transition-state theory on HSE06-D3(BJ)//r²SCAN+rVV10 predicts that the reaction O-H* + Si2Cl6 → O-Si(SiCl3)Cl2* + HCl on model SiOCH: methylated a-SiO2, 2.8 Si-CH3 nm⁻², 1.4 OH nm⁻² (supercell area 1.45 nm², p_gas = 10 Pa) (remark: r2SCAN+rVV10 missed its lab check on sticking probabilities; one patch of a glass that a learned potential made; the slab may have a lower form) has a log10 of the net rate per site in s⁻¹ at 150 °C, ignoring competing reactions of -4.5, a log10 of the net rate per site in s⁻¹ at 250 °C, ignoring competing reactions of -4.0, a log10 of the net rate per site in s⁻¹ at 350 °C, ignoring competing reactions of -3.7 and a log10 of the net rate per site in s⁻¹ at 450 °C, ignoring competing reactions of -3.4.
transition-state theory on rev-vdW-DF2//r²SCAN+rVV10 predicts that the reaction AlEt3 → AlEt2* + Et* (AlEt3 = triethylaluminium) at a full inhibitor layer of (dimethylamino)trimethylsilane (bound by SiMe3(NMe2) → SiC5H14N* + ½ H2; 1.9 per nm²), less one molecule per cell, on bare Ru(0001) (1.57 nm² cell, gas at 10 Pa) (remark: not checked against measurements; other bonds change too; the product can fall back, so it assumes a further step that takes 1 s; with estimated vibrations) has a log10 of the net rate per site in s⁻¹ at 150 °C, ignoring competing reactions of 3.0, a log10 of the net rate per site in s⁻¹ at 250 °C, ignoring competing reactions of 2.5 and a log10 of the net rate per site in s⁻¹ at 350 °C, ignoring competing reactions of 2.0.
transition-state theory on r²SCAN+rVV10 gives the reaction O-[C4H12NSi]* + MoO2Cl2 → O-MoOCl2(O[C4H12NSi])* at a full inhibitor layer of bis(dimethylamino)dimethylsilane (bound by SiMe2(NMe2)2 + H* → SiC4H12N* + C2H7N; 2.0 per nm²) on β-Si3N4(0001) with mixed OH/NH termination (6.0 and 6.0 groups per nm², respectively) (supercell area 1.50 nm², p_gas = 10 Pa) (remark: not checked against measurements; from a constrained structure, not a true saddle; the slab has a lower form; with estimated vibrations) a log10 of the net rate per site in s⁻¹ at 250 °C, ignoring competing reactions of -18.8, a log10 of the net rate per site in s⁻¹ at 400 °C, ignoring competing reactions of -15.0 and a log10 of the net rate per site in s⁻¹ at 550 °C, ignoring competing reactions of -12.6.
transition-state theory on HSE06-D3(BJ)//r²SCAN+rVV10 predicts that the reaction O-[C6H11]* + HfCl4 → O-HfCl3* + [C6H11]Cl at a full inhibitor layer of 3-hexyne (bound by hexyne + H* → C6H11*; 2.5 per nm²), less one molecule per cell, on amorphous HfO2 with 6.7 OH/nm² (supercell area 1.19 nm², p_gas = 10 Pa) (remark: not checked against measurements; one patch of a glass that a learned potential made; with estimated vibrations) has a log10 of the net rate per site in s⁻¹ at 150 °C, ignoring competing reactions of -11.8, a log10 of the net rate per site in s⁻¹ at 250 °C, ignoring competing reactions of -7.1 and a log10 of the net rate per site in s⁻¹ at 350 °C, ignoring competing reactions of -3.8.
transition-state theory on rev-vdW-DF2//r²SCAN+rVV10 predicts that the reaction [C5H7O2]* + Hf(NMe2)4 → NMe2* + [C5H7O2]Hf(NMe2)3* (Hf(NMe2)4 = tetrakis(dimethylamido)hafnium) at a full inhibitor layer of acetylacetone (enol) (bound by Hacac + OH* → C5H7O2* + H2O; 3.6 per nm²), less one molecule per cell, on amorphous Al2O3 with 7.2 OH per nm² (1.11 nm² cell, gas at 10 Pa) (remark: not checked against measurements; an unconfirmed saddle; one patch of a glass that a learned potential made; the product can fall back, so it assumes a further step that takes 1 s; the slab has a lower form; with estimated vibrations) has a log10 of the net rate per site in s⁻¹ at 150 °C, ignoring competing reactions of -30.5, a log10 of the net rate per site in s⁻¹ at 250 °C, ignoring competing reactions of -27.2 and a log10 of the net rate per site in s⁻¹ at 350 °C, ignoring competing reactions of -26.1.